LAK run on KAlSe2 (I-42d) finished: orientationally averaged effective hole mass (harmonic average) = 0.831 m_e
HSE06 run on RbZnCdBO3Cl2 (R3) finished: E_f = -1.88 eV atom⁻¹
r²SCAN run on ZnTa2O6 (C2) finished: low-frequency dielectric constant = 14.1 [experiment: ZnTa2O6 (Pbcn): static permittivity = 38 (ceramic, microwave frequency)]
LC-ωPBE run on SnSi2Ge3 (Cm), biaxially strained by +2% in the (001) plane finished: theoretical lowest direct bandgap = 5.379 eV
PET-MAD-S 1.6 (machine-learned potential) run on KN3 (P4/mmm) finished: lowest zone-center optical phonon frequency (negative if imaginary) = 97.86 cm⁻¹
PBEsol run on La2Cu2GeAl (P-6m2), in the unit cell of La2Cu2GeSn finished: N(E) within ~0.2 eV of EF = 0.905 states/eV per atom, isotropically averaged Drude plasma energy = 2.893 eV, ab-plane unscreened plasma frequency = 3.133 eV, ħω_p,c = 2.340 eV, direction-averaged ρλ = 17.15 10⁻¹⁶ Ω m², in-plane ρλ product = 15.96 10⁻¹⁶ Ω m²
PBEsol run on V2B3 (Cmcm) finished: N(E) within ~0.2 eV of EF = 0.386 states/eV per atom
PBEsol run on CuV2O4 (Fd-3m) (remark: not the ground state) finished: cell volume per atom = 10.0 Å3/atom